First-principles data

Crystal & Space group & Case & Theory & Remark & Result \\
\hline
zinc-blende iron mononitride & - & - & RPBE & - & N(E) within ~0.2 eV of E$_{F}$ 0.620 states/eV per atom; avg. Fermi velocity v$_{F}$ 3.776 10⁵ m/s \\
BaSr$_{4}$ & R-3m & - & PBEsol & - & N(E) within ~0.2 eV of E$_{F}$ 1.304 states/eV per atom \\
tetrataenite (NiFe) & - & (110) surface, 10.5 Å thin film & WC & - & N(E) within ~0.2 eV of E$_{F}$ 0.877 states/eV per atom; max. atomic spin moment m$_{s}$ 2.917 μ_B \\
IrMoO5 & Amm2 & (010) surface, 9.8 Å film & PBE & - & N(E) within ~0.2 eV of E$_{F}$ 0.314 states/eV per atom \\
(100) TiTaAl$_{4}$ surface & P2/m & 18.1 Å thin film & PBE & - & N(E) within ~0.2 eV of E$_{F}$ 0.433 states/eV per atom \\
GeGaSbTe$_{4}$ & R3m & - & r²SCAN & doubtful & N(E) within ~0.2 eV of E$_{F}$ 0.589 states/eV per atom \\
(11-20) IrAuIn$_{4}$ surface & R-3m & 4.6 Å thin film & PBE & - & N(E) within ~0.2 eV of E$_{F}$ 0.556 states/eV per atom \\
(110) NaScHgCd surface & P4mm & 4.9 Å thin film & PBEsol & - & N(E) within ~0.2 eV of E$_{F}$ 0.979 states/eV per atom \\
(001) B11 TiCu surface & - & 17.5 Å thin film & PBEsol & - & N(E) within ~0.2 eV of E$_{F}$ 0.943 states/eV per atom \\
(110) RuFe$_{2}$Ni surface & P4/mmm & 6.3 Å thin film & PBE & - & N(E) within ~0.2 eV of E$_{F}$ 1.441 states/eV per atom; spin polarization near the Fermi level -11.77 %; max. atomic spin moment m$_{s}$ 3.026 μ_B \\
(001) Ni$_{3}$Sn$_{2}$Bi$_{2}$ surface & C2/m & 15.6 Å thin film & LDA & - & N(E) within ~0.2 eV of E$_{F}$ 0.517 states/eV per atom \\
Pd$_{2}$GeSi & Pmn2$_{1}$ & - & WC & - & N(E) within ~0.2 eV of E$_{F}$ 0.244 states/eV per atom \\